DFT results

IrIn2O6 in Pnnm, neutral In vacancy, 36-atom cell by HSE06 (remark: doubtful: the run may have ended in a false, metastable or unconverged electronic or spin state) => D(E) averaged from about 0.4 eV below to about 0.4 eV above EF 0.133 states/eV per atom
Li3CdTi4Al4Ga4 in #42 by HSE06 => D(E) averaged from about 0.4 eV below to about 0.4 eV above EF 0.296 states/eV per atom, ΔH_mix relative to CdTiAlGa (Pmm2) and LiTiAlGa (Pmm2) 11.56 meV per atom
Au5Ga2Sn2 in P-1 by r²SCAN => D(E) averaged from about 0.4 eV below to about 0.4 eV above EF 0.321 states/eV per atom
AuAg2SiSe4 in #121 by r²SCAN => D(E) averaged from about 0.4 eV below to about 0.4 eV above EF 0.470 states/eV per atom